Calculated properties

ZrSi2N4 (space group R-3); DFT (r2SCAN); average volume per atom 12 Å3/atom